DFT results

At the PBEsol on HSE06 geometries level, iridium at the zirconium position in m-zirconia (charge 0, spin 1/2, about C1 symmetry, nucleus: Zr with 7 O at 2.06 to 2.32 Å, 3.36 Å from the atom with the most spin) (remark: hardly checked against measurements for such a metal; the isotropic part lacks core polarization) shows an anisotropic component (A∥ − A_iso)/2 of the ⁹¹Zr hyperfine tensor of -1.24 MHz.